α-cristobalite SiO2(101) with 4.9 single silanols per nm², band of the symmetric C-H stretch of CH3 bonded to Al (4 modes per cell) at the reacting site after the step O-SiMe3* + Al2Me6 → O-Al2Me5* + SiMe4 (earlier: SiMe3(NMe2) binds at O-H and loses NMe2 as HNMe2), 1.6 nm² cell by PBEsol (remark: such values missed their lab check in r2SCAN+rVV10; the product may have lower forms) -> intensity-weighted band center in the harmonic approximation 2916 cm⁻¹
(2×1)-reconstructed Si(100) surface with each dimer capped by one OH and one H and all OH on the same side of the row, gain peak (mostly the O-H stretch of OH bonded to Si) in the infrared difference spectrum (after less before, reacting groups only, field normal to the surface, 20 cm-1 line width) of the step O-H* + O-MoO2Cl* → (O)2MoO2* + HCl (earlier: MoO2Cl2 binds at O-H and loses Cl as HCl), 1.2 nm² cell by r2SCAN+rVV10 (remark: the product may have lower forms) -> wave number (harmonic) 3800 cm⁻¹
β-Si3N4(10-10) with 4.5 NH2 and 4.5 NH per nm², band of the N-H stretch of weakly hydrogen-bonded NH bonded to Hf and Si (one mode per cell) at the reacting site after the step N-H* + Hf(NMe2)4 → N-Hf(NMe2)3* + HNMe2, 1.3 nm² cell by r2SCAN+rVV10 (remark: such values missed their lab check in r2SCAN+rVV10; the product may have lower forms) -> wave number (harmonic) 3504 cm⁻¹, harmonic wavenumber ν̃ of the deuterated analogue (D instead of H) 2557 cm⁻¹
bare (0001)-oriented Ru, band of the C-C stretch of CH bonded to two C, Pt and Ru (mixed with the bend of CH bonded to two C, Pt and Ru; the lower in wavenumber of 2 such; 2 modes per cell) at the reacting site after the step Pt(MeCp)Me3 → C9H15Pt* + H* (Pt(MeCp)Me3 dissociates at a C-H bond of the ring's methyl), 1.0 nm² cell by r2SCAN+rVV10 (remark: such values missed their lab check in r2SCAN+rVV10; the product may have lower forms) -> intensity-weighted band center in the harmonic approximation 955 cm⁻¹
(0001)-oriented SiC (4H polytype) with one OH bonded to each uppermost silicon atom, band of the antisymmetric C-H stretch of CH3 bonded to N (the higher in wavenumber of 2 such; 4 modes per cell) at the reacting site after the step O-H* + Hf(NMe2)4 → O-Hf(NMe2)3* + HNMe2, 1.0 nm² cell by rev-vdW-DF2 (remark: an idealized termination; the product may have lower forms) -> intensity-weighted band center in the harmonic approximation 2996 cm⁻¹